Calculated properties

crystal & space group & system & functional & result \\
\hline
LiScRhGe & F-43m & - & anisotropic Eliashberg theory in PBEsol & Tc (aniso. Eliashberg) 1.7 K \\
rhombohedral intermetallic Th₃ScPb₃Bi & R3m, #160 & - & linear response in r2SCAN & λep (r2SCAN) 0.10 \\
cubic LuNiAs (lutetium nickel arsenide) & F4̄3m, #216 & - & r2SCAN+rVV10 & mean atomic volume 17.4 Å3/atom \\
orthorhombic Ag₂PdI₄ (silver palladium iodide) & Cmce, #64 & - & r2SCAN+rVV10 & electron effective mass for density of states calculations 4.21 m0; m*e along the lightest axis 1.19 m0; maximum directional electron effective mass 1.88 m0; energy of the next band above the CBM at the same k-point, relative to the CBM 0.12 eV; hole density-of-states effective mass 0.77 m0; effective hole mass mh* along the direction of smallest mass 0.33 m0 \\
tetragonal intermetallic Sc₂Mg & I4/mmm, #139 & - & r2SCAN & max. atomic moment 0.38 μ_B; magnetic polarization J 0.18 T; Fermi-level spin polarization magnitude 25 %; lowest energy among non-FM spin configurations, referenced to FM 17.2 meV per magnetic atom \\
monoclinic Na₂WO₄ (sodium tungsten oxide) & C2/c, #15 & - & r2SCAN & net magnetic moment μ 0.00 μB/atom \\
monoclinic CsSn(CO₃)F & Cm, #8 & - & r2SCAN & mean atomic volume 18.8 Å3/atom \\
orthorhombic La₃O₄Br & Amm2, #38 & - & r2SCAN & calculated band gap 3.45 eV \\
trigonal Pb₂TeI₂ & P3̄m1, #164 & carriers: electrons & PBEsol, with HSE06's band energies & acoustic-mode share of the resistance to electron transport, to the nearest 5 percent 0.0 %; electron density-of-states effective mass (HSE06) 0.29 m0 \\
hexagonal NaYPt₂As₂ (sodium yttrium platinum arsenide) & P6₃/mmc, #194 & - & r2SCAN & mass density 8.58 g/cc; energy relative to the most stable decomposition products 54 meV atom⁻¹; cohesive energy of the solid 4.66 eV/atom; N(EF) 0.49 per eV per atom \\
orthorhombic Bi₂S₂ICl & Pmm2, #25 & - & HSE06+D3 & net magnetic moment μ 0.00 μB/atom \\
NaCl-type ScSe & - & at: L & r2SCAN+rVV10, harmonic & minimum optical phonon frequency at q = 0 (r2SCAN, imaginary given as negative) 244 cm^-1; highest q = 0 phonon frequency from the analytic part of the r2SCAN dynamical matrix 244 cm^-1; DFT (r2SCAN) frequency of the lowest-lying period-doubling lattice mode (imaginary taken as negative) 55 cm^-1; largest-magnitude imaginary frequency in the r2SCAN phonon spectrum (shown as negative, 0 if none) 0 cm^-1; phonon cutoff frequency from r2SCAN 246 cm^-1; average phonon frequency ⟨ω⟩ calculated with r2SCAN 158 cm^-1 \\